Computed values

compound; case; functional; remark; result
Cu diffusion along the coincidence interface of Ru(0001) with Ti(0001); 16:13 surface unit cells, twist angle 13.9°, in-plane strain in Ti of 2.2% and 2.2%; RPBE; "the same calculation in r2SCAN missed its lab check; an idealized interface; metastable, as the host can rebuild around the defect"; "activation energy for migration of the Cu interstitial or interstitialcy along [21̄1̄0] 1.46 eV; activation energy for migration of the Cu interstitial or interstitialcy along [011̄0] 1.46 eV"
copper diffusion along the (001) Σ5 twist boundary in fcc Al; -; r2SCAN; this method missed its lab check; activation energy for migration of the Cu interstitial or interstitialcy along [310] 0.64 eV